Simulation summary

Formula; Symmetry; System; Functional; Remark; Result
cobalt; P6_3/mmc, hexagonal; one fluorine atom captured by a single vacancy, ferromagnetic host, fluorine adjacent to 9 cobalt atoms, counting the energy to form the vacancy, supplied by HF giving off H2; PBEsol on rescaled RPBE geometries; not checked against measurements; "energy of solution ΔE_sol (ZPE not included) 3.73 eV; solution energy including RPBE zero-point energy 3.64 eV"
ditantalum nitride; P-31m, trigonal; Ir_i; r2SCAN; "not checked against measurements; a lower, disordered structure isn't counted"; E_sol(Ir) vs. bulk Ir 6.46 eV